According to r²SCAN, the (100) surface of Nb5Fe in Cmmm (6.8 Å film) has a mean density of states in a window of roughly ±0.2 eV centred on EF of 0.988 states/eV per atom, a spin polarization near EF of -6.03 % and a largest local magnetic moment (spin contribution) of 2.193 Bohr magnetons.

At the r2SCAN+D3(BJ) level, a neutral Bi vacancy in rhombohedral MgBi2Te4 in R-3m (28-atom cell) (remark: doubtful: the moment doesn't fit the electron count, so bands are partly filled on this k-mesh) shows a calculated largest gap near EF of 1.053 eV and a calculated HOMO-LUMO energy gap ΔEHL of 0.000 eV.

According to HSE06, monoclinic Ca4MoW2SeO16 in P2 (remark: doubtful: it includes the strain energy of another functional's geometry) has an alloy formation enthalpy from the P2/c parent compounds Ca2MoWO8 and Ca2WSeO8 of -0.297 meV per atom.

Experiment gives bulk ZnTiO3 (R-3) a band gap of 3.1 eV. At the HISS level, a (010)-oriented surface of orthorhombic ZnTiO3 (zinc metatitanate) in Cmc2_1 (6.8 Å film) shows a calculated electronic band gap of 4.7 eV.

According to HISS+SOC, a (100)-oriented surface of tetragonal NaAlI4 (sodium aluminum iodide) in I-4 (17.8 Å film) has a calculated Eg^dir of 5.107 eV.

According to SevenNet-0 (machine-learned potential), monoclinic Ca4PtAu in C2/c has an atomic volume of 30 Å³/atom.

At the PBEsol level, YSc2Ag3S6 in P31m shows an effective mass of electrons of 0.70 m_e.

At the optB88-vdW level, weberite-type Ag2Te2O7 shows a mean density of states in a window of roughly ±0.4 eV centred on EF of 0.325 states/eV per atom.